DFT results

When Ge$_6$S$_2$Se$_3$Te (C2/m) is calculated with PET-OMat-S (machine-learned potential) (remark: without LO-TO splitting), the maximum zone-center phonon frequency (no LO-TO splitting) is 231 cm-1. We ran PBEsol on L10 FePt (P4/mmm) (remark: without LO-TO splitting) and found that its maximum zone-center phonon frequency (no LO-TO splitting) is 240 cm-1.